Within TPSS, a neutral Ir-on-W antisite in WIrO4 (space group Cmmm) (24-atom cell) is found to have a near-Fermi-level density of states (DOS, window half-width ≈ 0.4 eV) of 0.328 states/eV per atom. The (0001) face of trigonal Te (21.8-Å-thick slab) was studied in r2SCAN+rVV10, where its workfunction equals 4.7 eV. Experiment gives Te (P3121) a work function of 4.7 eV (contact potential). Within GGA-PBE, Al3InGaAs5 (space group Pm) (remark: doubtful: it includes the strain energy of another functional's geometry) is found to have a heat of formation of -0.4 eV/atom. AsIn₄PSb₂ (space group Pm) was studied in DFT-LDA, where its formation energy referenced to the Amm2 phases of In₄AsSb₃ and In₄AsP₃ equals 28.04 meV atom⁻¹, its Hill-averaged shear modulus GH equals 23.60 GPa, its isotropic Young's modulus in the Voigt–Reuss–Hill (VRH) scheme equals 61.71 GPa, its highest Γ-point phonon frequency of the simulation cell equals 297.9 cm^-1, its ν_VRH equals 0.307 and its hardness (Vickers, empirical estimate) equals 3.564 GPa. The (100) face of AlGaInN₃ (space group P2₁) (9.8-Å-thick slab) was studied in revPBE+D3(BJ) (remark: doubtful: it includes the strain energy of another functional's geometry), where its surface formation energy equals 2.1 J m-2. Within GGA-PBE, Si3C2 (space group Cm) is found to have an a of 18.14 Å, a unit-cell parameter b of 2.918 Å, a cell length c of 4.689 Å, a mass per unit volume of 2.995 g/cm^3, a nearest-neighbor distance averaged over all atoms of 1.858 Å and a conventional unit cell angle β of 104.7 deg. Within r²SCAN, the Cl_O defect (site 3 of 3) in O₈TiV₃ (space group Cmmm) (substitution level 1/16) is found to have a near-Fermi-level density of states (DOS, window half-width ≈ 0.4 eV) of 0.258 states/eV per atom, a spin polarisation in the vicinity of the Fermi level of 99.89 %, a net spin magnetisation per cell of 7 μ_B and a largest atomic spin magnetic moment of 0.984 μ_B. AuNa₃ (space group Fm3̄m) was studied in PET-OMat-S (machine-learned potential) (remark: doubtful: the cell and its end members may not have kept one structure), where its mixing enthalpy (reference states: Au and Na, both in space group Im3̄m) equals -187.2 meV atom⁻¹.